* Ir(111), with a quarter layer of O in fcc hollows (2×2), Si atom (bonded to 4 C) of intact adsorbed SiMe4, coverage 0.98 per nm²: PBEsol ΔSCF on r2SCAN+rVV10 geometries (remark: its lab check passed, but had no case like this) core-level Si 2p3/2 binding energy (from the Fermi level, calibrated to one measured line) 99.63 eV
* aminated monoclinic HfO2(001), with 3.8 bridging NH2 and 3.8 bridging OH per nm², recoil ejection of OH from the surface, kick along the outward normal to the group OH as a whole, which has 2 O-Hf bonds to the surface and whose O lies 1.69 Å below the highest atom, 1.06 nm² cell at 0 K, one trajectory after a recoil of 8.422 eV: r2SCAN molecular dynamics magnetic moment within the OH's atomic spheres (at 5.57 fs) 0.00 μB, magnetic moment within the OH's atomic spheres (at 11.5 fs) 0.00 μB, magnetic moment within the OH's atomic spheres (at 18.05 fs) 0.00 μB, magnetic moment within the OH's atomic spheres (at 24.18 fs) 0.00 μB, magnetic moment within the OH's atomic spheres (at 32.19 fs) 0.00 μB, magnetic moment within the OH's atomic spheres (at 41.8 fs) 0.00 μB
* CO* on Al/Rh-terminated RhAl(110), periodic surface cell of 1.01 square nanometres: RPBE//rev-vdW-DF2 (remark: not checked against measurements) mean adsorption energy per adsorbate (negative if bound) (1.0 per nm²) -1.52 eV, mean adsorption energy per adsorbate (negative if bound) (4.0 per nm²) -1.49 eV, mean adsorption energy per adsorbate (negative if bound) (5.9 per nm²) -1.33 eV, mean adsorption energy per adsorbate (negative if bound) (7.9 per nm²) -1.13 eV, mean adsorption energy per adsorbate (negative if bound) (9.9 per nm²) -0.84 eV, mean adsorption energy per adsorbate (negative if bound) (11.9 per nm²) -0.64 eV
* isolated neutral V–Ga atom pair, lowest-lying state found, measured from the free-atom dissociation limit: scalar-relativistic ωB97M-V (remark: not checked against measurements) interaction energy (0.6 Å apart) 641.7 eV, interaction energy (0.7 Å apart) 374.8 eV, interaction energy (0.8 Å apart) 233.3 eV, interaction energy (0.9 Å apart) 149.4 eV, interaction energy (1 Å apart) 95.51 eV, interaction energy (1.1 Å apart) 60.80 eV
* Er-doped polar orthorhombic HfO$_{2}$ (Pca2₁) with Er on 6.25% of cation sites and charge-compensating vacancies on 1.56% of O sites, (111) film, biaxial strain ε = 0%, one quasi-random cation arrangement in a Hf$_{30}$Er$_{2}$O$_{63}$ cell: GGA-PBEsol (remark: not checked against measurements) lattice constant a 5.235 Å, lattice constant b 5.033 Å, lattice constant c 5.076 Å
* reaction SiN(CH3)2* → N(CH3)2* + Si* on Si-terminated HfSi(210) (axes b < c < a): RPBE//rev-vdW-DF2 (remark: not checked against measurements) reaction energy (each species adsorbed separately) 0.10 eV
* the reaction TiCpCl3* + Al(CH3)2* → TiCpCl2* + Al(CH3)2Cl* on Al-terminated Al3Ti(110): optB88-vdW//rev-vdW-DF2 (remark: this method puts whole depositions too far uphill; an adsorbate has partly split) reaction energy (each species adsorbed separately) -0.70 eV
* CuAu-I Ga$_{0.5}$Al$_{0.5}$As, Ge$_\text{Al}$ center, atomically ordered alloy: HSE (remark: a further charge may be stable; this method missed its lab check) highest stable charge 1 e, lowest stable charge 0.00 e
* clean Si(001)-2×1 with one Ga atom at the nearest top-layer site of the same type, not bonded to the site, reaction AsH3(g) → AsH2* + H* (dissociative adsorption) at the two atoms of one dimer (bare Si and bare Si), 2.36 nm² simulation cell: transition-state theory on rev-vdW-DF2//r2SCAN+rVV10 (remark: r2SCAN+rVV10 missed its lab check on barriers) log10 of the rate constant of crossing the barrier in s⁻¹ (from the adsorbed state, 800 °C) 10.5, log10 of the rate constant of crossing the barrier in s⁻¹ (from the adsorbed state, 1000 °C) 10.9
* the aqueous cleavage of the In-N bond of In(OH)2(H2O)-NHIn(OH)2(H2O) (a cluster model of InN) by H3PO4, 3 further explicit waters, etchant at 1 mol/L, a path on which the metal first binds the new group: B3LYP-D4/C-PCM (remark: this method missed its lab check; the metal has fewer neighbors than in many solids, so may react far more easily than its film; the metal may hold too few waters; ωB97M-V's barriers on metals are below measured ones; forms with a further bridge, which can be much lower, were left out) Gibbs energy rise at 25 °C (between the two points that set ωB97M-V's barrier) 83.9 kJ/mol
* polar orthorhombic (Pca21) HfO2 with Sr on 3.12% of the cation sites and compensating vacancies on 1.56% of the O sites, (001) film at 0% biaxial strain, one quasi-random Hf31SrO63 cell, single domain, axis 1 the long one and 3 along the polarization as counted from fluorite: DFT-LDA (remark: not checked against measurements) piezoelectric constant d33,f of a clamped film (along its normal) -3.82 pm/V
* amorphous In-Ga-Zn-O (In:Ga:Zn = 2:1:2), O vacancy (charge +1; the missing O was bonded to 2 In and 2 Zn; nearest metals Zn at 1.8 Å, Zn at 1.9 Å, In at 2.2 Å, In at 2.6 Å and Ga at 3.3 Å): LAK on r2SCAN geometries (remark: not checked against measurements; a learned potential made the glass; it may ionize in a larger cell; this form is never the stable one in HSE06) standard deviation of the whole ESR pattern from In, Ga and H hyperfine splittings 21.6 mT, standard deviation of the whole ESR pattern from In, Ga and H hyperfine splittings (without the nucleus that adds most) 8.4 mT, participation ratio of the spin (as a share of a cell of about 160 atoms) 0.077
* amorphous In-Ga-Zn-O (In:Ga:Zn = 2:2:1), In atom (bonded to 5 O at 2.01 to 2.32 Å), defect-free, melt-quenched sample 7: r2SCAN with semicore states (remark: such values missed their lab check, which had only other elements; a learned potential made the glass; the sign means little, as η is near 1) quadrupole coupling C_Q of ¹¹⁵In -266 MHz
* gas-phase electron-impact dissociative ionization e + TaH$_{2}$F$_{3}$ → TaHF$_{3}$⁺ + H + 2e: B2GP-PLYP-D3(BJ)//ωB97X-D3(BJ) (remark: not checked against measurements) thermochemical threshold energy at 0 K 10.39 eV
* MoOBr$_{2}$* dissociation to MoBr$_{2}$* + O* at the (111) surface of molybdenum: rev-vdW-DF2 Mo-O distance in the transition state (breaking bond) 2.88 Å, magnitude of the transition state's imaginary frequency (rigid slab) 109 cm-1, net Bader charge on the adsorbate in the transition state -1.75 e, zero-point correction to the forward barrier -0.03 eV
* bare Si(100), with buckled dimers (p(2×2)), Cl atom (in Cl2Hf; bonded to Hf; one of 2 alike) of reacted HfCl4 (split into Cl2Hf (on Si) and 2 × Cl (on Si)), coverage 0.85 per nm²: r2SCAN ΔSCF on r2SCAN+rVV10 geometries (remark: not checked against measurements; other products may be lower) core-level Cl 2p3/2 binding-energy shift (relative to Cl bonded to Hf in gaseous HfCl4) -2.02 eV, initial-state part of the Cl 2p3/2 shift (relative to Cl bonded to Hf in gaseous HfCl4) -0.32 eV, final-state (screening) part of the Cl 2p3/2 shift (relative to Cl bonded to Hf in gaseous HfCl4) -1.70 eV
* the transition state of the gas-phase ligand exchange Co(CH2CHCH2)(CO)3 + SiH3N(CH3)2 → Co(N(CH3)2)(CO)3 + SiH3CH2CHCH2, singlet path: ωB97X-D3(BJ) Co-C distance (breaking bond) 2.19 Å, Co-C Mayer bond order (breaking bond) 0.87, Si-N distance (breaking bond) 1.90 Å, Si-N Mayer bond order (breaking bond) 0.71, Co-N distance (forming bond) 2.09 Å, Co-N Mayer bond order (forming bond) 0.43
* cubic BAs in F-43m, Be on B's site, charge -1, no free-carrier scattering, 1e20 defects/cm³: PBEsol (partly with r2SCAN force constants) + T-matrix and Boltzmann transport (remark: the same calculation in r2SCAN missed its lab check on dopants that give free carriers) lattice thermal conductivity at 300 K (with only the defect's mass change) 1250 W/(m K), lattice thermal conductivity at 300 K (with only the defect's force-constant change) 284 W/(m K)
* vacuum-separated ZrO$_{2}$ (010) slab containing 6 cation layers and constructed from the monoclinic structure (space group P21/c), 1×2 in-plane supercell, unpassivated: r2SCAN+rVV10 (remark: not checked against measurements) polar displacement of the cations relative to the anions in the film's middle (in-plane magnitude) 0.046 Å, polar displacement of the cations relative to the anions in the film's middle (out-of-plane magnitude) 0.000 Å
* W in Im$\bar{3}$m, no. 229, under [100] uniaxial compressive stress: r²SCAN Young's modulus (at small strain) 461 GPa
* tetragonal (P42/nmc) ZrO2 with Sc on 18.8% of the cation sites and compensating vacancies on 4.69% of the O sites, stress-free, one quasi-random Zr26Sc6O61 cell: HSE06 on r2SCAN+rVV10 geometries (remark: the same calculation in r2SCAN+rVV10 missed its lab check; a more distorted form of the stress-free polar phase is lower) energy relative to the polar Pca21 phase -49.7 meV per formula unit
* Al1 Hf1 in Cmcm, no. 63, V$_\text{Hf}$ center: GGA-PBEsol (remark: the same calculation in r2SCAN missed its lab check on diffusion in compounds) effective formation energy (stoichiometric crystal at 300 °C) 2.87 eV
* surface reaction cyclo[C(CH$_{2}$CH$_{3}$)CH$_{2}$CH$_{2}$CH$_{2}$CHCH](ads) → cyclo[C(CH$_{2}$CH$_{3}$)CH$_{2}$CH$_{2}$CHCHCH](ads) + H(ads) on Ru(10$\bar{1}$1): harmonic transition-state theory on optB88-vdW//rev-vdW-DF2 (remark: the same calculation in rev-vdW-DF2 missed its lab check on barriers) log10 of the forward rate constant in s⁻¹ (200 °C) 12.4, log10 of the forward rate constant in s⁻¹ (300 °C) 12.5, log10 of the forward rate constant in s⁻¹ (400 °C) 12.6, log10 of the backward rate constant in s⁻¹ (300 °C, per site at unit coverages) 6.9
* initially bare TiN(100), then modified (added Cl: 11.2 per nm²), recoil ejection of Cl from the surface, kick along the outward normal to the Cl atom, which has 1 Cl-Ti bond to the surface and is outermost, 0.71 nm² cell at 0 K, one trajectory after a recoil of 3.312 eV: r2SCAN molecular dynamics (remark: the fragment may still share charge with the slab where its flight was stopped) magnetic moment within the Cl's atomic spheres (at 14.25 fs) 0.00 μB, magnetic moment within the Cl's atomic spheres (at 27.6 fs) 0.00 μB, magnetic moment within the Cl's atomic spheres (at 47.24 fs) 0.24 μB, magnetic moment within the Cl's atomic spheres (at 72.51 fs) 0.38 μB
* 2H-MoSe$_{2}$, Na$_\text{Mo}$ center: DD-RSH-CAM zero phonon line (hole capture at charge -2) 0.88 eV, relaxation energy (hole capture at charge -2) 0.04 eV, emission peak if radiative (hole capture at charge -2) 0.84 eV, emission width at 300 K (hole capture at charge -2) 0.11 eV
* gaseous IrCl2Br, name: bromodichloroiridium: binary-encounter-Bethe (BEB) theory on Hartree-Fock orbitals with an ωB97M-V threshold (remark: not checked against measurements; Hartree-Fock's electronic state may differ from DFT's) electron-impact ionization rate coefficient (Maxwellian electrons, kT = 2 eV) 2.5e-16 m³/s, electron-impact ionization rate coefficient (Maxwellian electrons, kT = 3 eV) 2.4e-15 m³/s, electron-impact ionization rate coefficient (Maxwellian electrons, kT = 5 eV) 1.8e-14 m³/s, electron-impact ionization rate coefficient (Maxwellian electrons, kT = 10 eV) 9.7e-14 m³/s
* amorphous HfO2 on amorphous InGa3Zn2O8, Ga atom (bonded to 4 O at 1.79 to 1.85 Å; 3.1 Å from the defect's centre; 2.1 Å into the amorphous InGa3Zn2O8 from the interface) at C on O's site with added H (charge +3; 0.7 Å into the amorphous InGa3Zn2O8 from the interface) in a stack: PBEsol ΔSCF on HSE06 geometries (remark: atoms' shifts narrowly missed their lab check; one small model of the interface; includes a wider rearrangement of the stack; atoms move off their sites; a lower structure may be missing) core-level Ga 2p binding-energy shift (relative to the same atom without the defect) 0.69 eV, initial-state part of the Ga 2p shift (relative to the same atom without the defect) 0.71 eV, final-state (screening) part of the Ga 2p shift (relative to the same atom without the defect) -0.02 eV
* amorphous Al2O3 with 7.2 OH per nm², reaction [C2H3O2]* + WCl5 → Cl* + [C2H3O2]WCl4* at a full inhibitor layer of acetic acid (bound by AcOH + OH* → C2H3O2* + H2O; 5.4 per nm²), 1.11 nm² cell: r2SCAN+rVV10 (remark: not checked against measurements; from a constrained structure, not a true saddle; one patch of a glass that a learned potential made; the reference layer relaxed to a lower form; the slab has a lower form) transition-state energy (relative to the separated reactants) 0.91 eV, activation barrier (from the adsorbed state) 2.37 eV
* C in Fd-3m, F on C's site, net spin 0 μB at charge +1 and 1 μB at charge 0: HSE (remark: such values missed their lab check) emission width at 0 K (electron capture at charge +1) 0.36 eV, emission width at 0 K (hole capture at charge 0) 0.14 eV
* InGaZnO$_{4}$ (amorphous), O atom (bonded to 1 Ga and 2 Zn; 2.72 Å from the defect) at interstitial H (charge -1; as H on metal; nearest metals Zn at 1.7 Å, Zn at 1.7 Å, In at 2.6 Å, Ga at 3.3 Å and Zn at 3.3 Å): r²SCAN (remark: such values missed their lab check; a learned potential made the glass; usually not the lowest form at this charge) quadrupole coupling C_Q of ¹⁷O 5.13 MHz, field-gradient asymmetry η 0.70
* interstitial Sb in amorphous Ta$_{36}$Si$_{14}$N$_{50}$, starting positions at the largest voids, after relaxation, mean over sites: r²SCAN (remark: a learned potential made the glass) Bader charge of Sb (at the easiest hop's saddle) 0.04 e, Bader volume of Sb (at the easiest hop's saddle) 23.5 Å³, magnetic moment of Sb (at the easiest hop's saddle) 0.0 μB, distance from Sb to its nearest atom (at the easiest hop's saddle) 2.30 Å
* amorphous Pd78Cu6Si16, without spin: r²SCAN (remark: a learned potential made the glass) mean Bader charge of Cu 0.23 e, mean Bader charge of Pd -0.25 e, mean Bader charge of Si 1.13 e